Crystal  Symmetry  System  Theory  Remark  Result
Nb2SC MAX phase  P63/mmc  B substituting for C, 1 in 8  GGA-PBE  -  N(E) within ~0.4 eV of EF 0.418 states/eV per atom
ordered Hf₀.₅Zr₀.₅N  P3m1, #156  point defect Ta_Zr (site 3 of 4), Ta doping level: 25%  GGA-PBE  -  N(E) within ~0.4 eV of EF 0.265 states/eV per atom
β-molybdenum diboride  -  point defect Hᵢ⁰, 24-atom supercell  r²SCAN  -  N(E) within ~0.4 eV of EF 0.255 states/eV per atom
WN (tungsten mononitride)  P6₃mc, #186  -  GGA-PBEsol  -  N(E) within ~0.4 eV of EF 0.650 states/eV per atom
Hf₂S (dihafnium sulfide)  P6₃/mmc, #194  -  rSCAN  doubtful  N(E) within ~0.4 eV of EF 0.385 states/eV per atom
Li₄Mg₂Ag₈ZnCd  P2/m, #10  -  GGA-PBE  -  N(E) within ~0.4 eV of EF 0.310 states/eV per atom; energy of mixing ΔE_mix (reference states: Li₂MgAg₄Cd and Li₂MgAg₄Zn, both in space group R3̄m) -0.165 meV atom⁻¹
MoVS₄  P6̄m2, #187  point defect Fe_Mo, 1/4 substitution  PBE+D3(BJ)  -  N(E) within ~0.4 eV of EF 0.469 states/eV per atom; spin polarization around the Fermi energy 6.20 %; net μ_spin per cell 3.784 Bohr magnetons; maximum site-projected spin moment 1.158 Bohr magnetons
HfWO₅  Pm, #6  point defect N_O (site 2 of 5), N doping level: 10%  GGA-PBEsol  doubtful  N(E) within ~0.4 eV of EF 0.330 states/eV per atom
VW₂Si₃Ge₃  Cm, #8  -  GGA-PBE  -  N(E) within ~0.4 eV of EF 0.311 states/eV per atom; energy of mixing ΔE_mix (reference states: VW₂Si₆ and VW₂Ge₆, both in space group C2/m) 32.49 meV atom⁻¹
MnFePd6  Fm-3m  neutral Pd vacancy, 32-atom cell  r²SCAN  -  N(E) within ~0.4 eV of EF 0.638 states/eV per atom; spin polarization around the Fermi energy -31.81 %; net μ_spin per cell 36.75 Bohr magnetons; maximum site-projected spin moment 4.202 Bohr magnetons
Hf₂Nb₂C₂PN  I4/mmm, #139  -  r²SCAN  -  N(E) within ~0.4 eV of EF 0.390 states/eV per atom
HfTa₂C₃  P3̄m1, #164  point defect V_Ta⁰, 24-atom supercell  LDA  -  N(E) within ~0.4 eV of EF 0.261 states/eV per atom
LaPt₃Ga₂  P6/mmm, #191  point defect Al_Ga, Al doping level: 25%  optB88-vdW  doubtful  N(E) within ~0.4 eV of EF 0.499 states/eV per atom
orthorhombic nickel monogermanide  Pnma, #62  -  PBE+rVV10L  -  N(E) within ~0.4 eV of EF 0.337 states/eV per atom
Hf₃ZrSn₄Te₁₆  -  ultrathin sheet  GGA-PBEsol  -  N(E) within ~0.4 eV of EF 0.379 states/eV per atom
TaMoSe₃Te  P3m1, #156  -  GGA-PBE  doubtful  N(E) within ~0.4 eV of EF 0.428 states/eV per atom
TaWMo₅P₇  P3m1, #156  point defect V_Mo⁰ (site 4 of 5), 42-atom supercell  GGA-PBEsol  -  N(E) within ~0.4 eV of EF 0.413 states/eV per atom
TiSnSe₄  Imma, #74  -  GGA-PBE  -  N(E) within ~0.4 eV of EF 0.364 states/eV per atom
ordered Zr₀.₂₅Ti₀.₇₅N  Pm3̄m, #221  point defect V_Zr⁰, 32-atom supercell  GGA-PBEsol  -  N(E) within ~0.4 eV of EF 0.395 states/eV per atom
MgSc₄CdAl₂  R3̄m, #166  point defect Li_Mg, 1/4 substitution  LDA  -  N(E) within ~0.4 eV of EF 0.714 states/eV per atom
TiSSe  P6̄m2, #187  point defect Br_Se, 1/8 substitution  LDA  doubtful  N(E) within ~0.4 eV of EF 0.473 states/eV per atom
ZrSSe  P-6m2  Sb substituting for Se, 1 in 8  PBE+D3(BJ)  -  N(E) within ~0.4 eV of EF 0.488 states/eV per atom
Sc₂Hf₂CuAg₃  I4mm, #107  -  rev-vdW-DF2  -  N(E) within ~0.4 eV of EF 1.075 states/eV per atom; energy of mixing ΔE_mix (reference states: ScHfCu₂ and ScHfAg₂, both in space group P4/mmm) 11.87 meV atom⁻¹
B2 AlRh  -  point defect Pt_Rh, Pt doping level: 25%  GGA-PBE  -  N(E) within ~0.4 eV of EF 0.453 states/eV per atom
RuAu4  R-3m  Pt substituting for Ru, under +1.5% of biaxial strain in the (0001) plane ({111} on the underlying cubic axes), 25% Pt  WC  -  N(E) within ~0.4 eV of EF 0.699 states/eV per atom; spin polarization around the Fermi energy -6.57 %; net μ_spin per cell 2.41 Bohr magnetons; maximum site-projected spin moment 0.712 Bohr magnetons
Ni₃AgAl₆  P3̄m1, #164  -  GGA-PBEsol  -  N(E) within ~0.4 eV of EF 0.231 states/eV per atom; energy of mixing ΔE_mix (reference states: Ag₂Al₃ and Ni₂Al₃, both in space group P3̄m1) 16.25 meV atom⁻¹
Ga₃Te₄  Fd3̄m, #227  point defect Zn_Ga (4-fold site), Zn doping level: 8.33%  LDA  -  N(E) within ~0.4 eV of EF 0.294 states/eV per atom
θ-tantalum mononitride  -  point defect Nᵢ⁰, 36-atom supercell  GGA-PBE  -  N(E) within ~0.4 eV of EF 0.108 states/eV per atom
Li3Cu2O4  C2/m  -  GGA-PBEsol  -  N(E) within ~0.4 eV of EF 0.296 states/eV per atom; spin polarization around the Fermi energy 46.80 %; maximum site-projected spin moment 0.253 Bohr magnetons
GeSi₃C₃Sn  P3m1, #156  -  GFN1-xTB (tight binding)  -  N(E) within ~0.4 eV of EF 0.064 states/eV per atom
Si₂CSn  Cm, #8  -  GGA-PBE  -  N(E) within ~0.4 eV of EF 0.229 states/eV per atom
SrIr₂  Fd3̄m, #227  point defect Cu_Ir, 1/16 substitution  GGA-PBE  -  N(E) within ~0.4 eV of EF 0.874 states/eV per atom